{"compound": "rhombohedral Mg₃In₂Se₆(0001) surface", "space_group": "R-3m", "method": "r2SCAN+rVV10", "surface energy [J/m2]": 0.13}
{"compound": "Fe5Co2", "space_group": "R-3m", "system": "(10-17) surface", "method": "r2SCAN", "surface energy [J/m2]": 2.68}
{"compound": "Cd2Zn2Te3Se", "space_group": "C2", "system": "(30-1) surface", "method": "r2SCAN", "surface energy [J/m2]": 0.30}
{"compound": "Ge3N4", "space_group": "P31c", "system": "(0001) surface", "method": "r2SCAN", "surface energy [J/m2]": 2.11}
{"compound": "tetragonal BiZr₂O₂(1 0 5) surface", "space_group": "I4/mmm", "method": "r2SCAN", "surface energy [J/m2]": 0.94}
{"compound": "rhombohedral SbSiTe₃(0001) surface", "space_group": "R-3", "method": "r2SCAN+D4", "surface energy [J/m2]": 0.12}
{"compound": "trigonal Ta₆CN(10-12) surface", "space_group": "P-31c", "method": "r2SCAN", "surface energy [J/m2]": 2.74}
{"compound": "orthorhombic CaZn₂(0 1 0) surface", "space_group": "Imma", "method": "r2SCAN", "surface energy [J/m2]": 0.97}
{"compound": "monoclinic Sc₂ZrN₃(1 3 1) surface", "space_group": "C2/m", "method": "r2SCAN", "surface energy [J/m2]": 1.47}
{"compound": "tetragonal LaRhBi₂(1 0 0) surface", "space_group": "P4/nmm", "method": "r2SCAN+rVV10", "surface energy [J/m2]": 0.87}
{"compound": "LiLa2RuO6", "space_group": "P21/c", "system": "(11-3) surface", "method": "r2SCAN", "surface energy [J/m2]": 1.16}
{"compound": "orthorhombic ZnSnAsP(2 1 1) surface", "space_group": "I2₁2₁2₁", "method": "r2SCAN+rVV10", "surface energy [J/m2]": 0.89}